[r2SCAN+rVV10] pentakis(dimethylamino)tantalum (PDMAT) adsorbed on the bare Ta(110) surface, molecularly adsorbed at 0.81 per nm² (remark: partly dissociated, with a bond stretched by over 18%; at best metastable, as a reacted form is lower in r2SCAN+rVV10): d_min(C_ads-Ta_surf) = 2.67 Å, d_min(N_ads-Ta_surf) = 2.21 Å, d_min(H_ads-Ta_surf) = 2.17 Å, largest change in tantalum-nitrogen bond length on adsorption = 0.488 Å, largest change in carbon-nitrogen bond length on adsorption = 0.029 Å, largest change in carbon-hydrogen bond length on adsorption = 0.023 Å